First-principles data

hexagonal GaN, -3% uniaxial deformation along [0001] by GW (G₀W₀@PBEsol) => calculated bandgap 3.22 eV [experiment: unstrained GaN (2H, P63mc): band gap 3.39 eV (300 K)]